Within r2SCAN+rVV10, the reaction Hf(NEtMe)4 → C12H31HfN4* + H* (by C-H scission; Hf(NEtMe)4 = tetrakis(ethylmethylamido)hafnium) at a full inhibitor layer of acetylacetone (enol) (bound by Hacac → C5H7O2* + ½ H2; 2.7 per nm²), less one molecule per cell, on clean (110) facet of W (A = 1.48 nm² per cell) (remark: not checked against measurements; other bonds change too) is found to have an E(adsorbed products) − E(separated reactants) of -1.55 eV.